{"compound": "trigonal ordered In0.25Ga0.75As0.625Sb0.375", "space_group": "P3m1, #156", "system": "Sn_Sb (next to 1 Ga and 3 In), 1 in 9", "method": "DFT-LDA", "remark": "doubtful: it includes the strain energy of another functional's geometry", "substitution energy [eV]": 0.30}